Computed values

Within HSE06 on r2SCAN geometries, a metal with a share of the trapped electrons at an O vacancy holding one H (charge -1; with two electrons trapped on metals) in amorphous In-Ga-Zn oxide (In:Ga:Zn = 4:2:3) (remark: such values missed their lab check; a learned potential made the glass; most sites may ionize in a larger cell; some sites include a lasting rearrangement of the glass; most sites are probably less stable than at charge +1) is found to have a size of the quadrupole coupling C_Q of ⁷¹Ga (mean over 5 sites where that is Ga) of 23.5 MHz, a size of the quadrupole coupling C_Q of ⁷¹Ga (lowest of 5 sites where that is Ga) of 16.4 MHz, a size of the quadrupole coupling C_Q of ⁷¹Ga (highest of 5 sites where that is Ga) of 34.3 MHz and a scatter (1σ) of the size of the quadrupole coupling C_Q of ⁷¹Ga (over 5 sites where that is Ga) of 7.9 MHz.

The nearest metal to an H on metal at an O vacancy holding one H (charge +1) in amorphous 1:1:4 indium-gallium-zinc oxide was studied in HSE06 on r2SCAN geometries (remark: such values missed their lab check; a learned potential made the glass; some sites include a lasting rearrangement of the glass), where its size of the quadrupole coupling C_Q of ⁷¹Ga (highest of 8 sites where that is Ga) equals 32.7 MHz and its scatter (1σ) of the size of the quadrupole coupling C_Q of ⁷¹Ga (over 8 sites where that is Ga) equals 9.8 MHz.

Within LAK on r2SCAN geometries, a metal with a share of the trapped electrons at an O vacancy holding one H (charge -1; with two electrons trapped on metals) in amorphous 1:1:2 indium-gallium-zinc oxide (remark: such values missed their lab check; a learned potential made the glass; some sites may ionize in a larger cell; some sites include a lasting rearrangement of the glass; most sites are probably less stable than at charge +1) is found to have a size of the quadrupole coupling C_Q of ⁷¹Ga (mean over 12 sites where that is Ga) of 23.7 MHz, a size of the quadrupole coupling C_Q of ⁷¹Ga (lowest of 12 sites where that is Ga) of 15.6 MHz, a size of the quadrupole coupling C_Q of ⁷¹Ga (highest of 12 sites where that is Ga) of 33.7 MHz and a scatter (1σ) of the size of the quadrupole coupling C_Q of ⁷¹Ga (over 12 sites where that is Ga) of 5.9 MHz.

A metal with a share of the trapped electrons at interstitial H (charge -1; with two electrons trapped on metals) in amorphous In-Ga-Zn oxide (In:Ga:Zn = 3:2:1) was studied in LAK on r2SCAN geometries (remark: such values missed their lab check; a learned potential made the glass; most sites may ionize in a larger cell; some sites aren't minima in HSE06; some sites include a lasting rearrangement of the glass; most sites are probably less stable than at charge +1), where its size of the quadrupole coupling C_Q of ⁷¹Ga (mean over 5 sites where that is Ga) equals 19.3 MHz, its size of the quadrupole coupling C_Q of ⁷¹Ga (lowest of 5 sites where that is Ga) equals 10.1 MHz, its size of the quadrupole coupling C_Q of ⁷¹Ga (highest of 5 sites where that is Ga) equals 24.8 MHz and its scatter (1σ) of the size of the quadrupole coupling C_Q of ⁷¹Ga (over 5 sites where that is Ga) equals 6.2 MHz.

Within HSE06 on r2SCAN geometries, the metal atom (of those within 4 Å) whose 1s level changes most at interstitial H (charge +1) in amorphous ternary oxide containing gallium and zinc in a mole ratio of 5 to 1 (remark: such values missed their lab check; a learned potential made the glass; some sites include a lasting rearrangement of the glass) is found to have a size of the quadrupole coupling C_Q of ⁷¹Ga (mean over the 5 sites where it's bonded to 5 O) of 18.1 MHz.